DFT results

* Al3CuAuNiZr3 (P-6, no. 174): EAM (force field) arithmetic mean of the Voigt and Reuss shear moduli 16.00 GPa, E_Hill 45.76 GPa, elastic constant C11 119.6 GPa, elastic constant C12 95.21 GPa, elastic constant C13 112.2 GPa, elastic constant C33 129.5 GPa
* AlScN2 (R-3m, no. 166), under biaxial strain of +3% in the (0001) plane: mBJ theoretical band gap 1.39 eV